DFT results

Sc₄SeTe₅ (space group C2/m), antimony on the selenium site, 1 in 4 / DFT-PBEsol (remark: doubtful: it relaxed to a cell whose proportions differ from the given one's by over 8%) / density of states within about 0.4 eV of the Fermi level: 0.274 states/eV per atom
Co4P4Te3Se (space group Pc) / DFT-PBEsol / formation energy: -0.44 eV/atom